DFT results

orthorhombic Ti3AgC [Cmcm, orthorhombic]; r²SCAN; lightness in the CIE L*a*b* color space 75; color coordinate a* 1; b* (CIELAB color) 6; chroma in the CIE L*a*b* colour space 6
cubic YbNiCu4 [F-43m, cubic]; r²SCAN; lightness in the CIE L*a*b* color space 87; color coordinate a* -5; b* (CIELAB color) 15; chroma in the CIE L*a*b* colour space 15
tetragonal Ca2Zn5Ge3 [P-4m2, tetragonal]; r²SCAN; lightness in the CIE L*a*b* color space 81; color coordinate a* 4; b* (CIELAB color) -4; chroma in the CIE L*a*b* colour space 5
orthorhombic YNiIn [Pnma, orthorhombic]; r²SCAN; lightness in the CIE L*a*b* color space 79; color coordinate a* 1; b* (CIELAB color) 3; chroma in the CIE L*a*b* colour space 3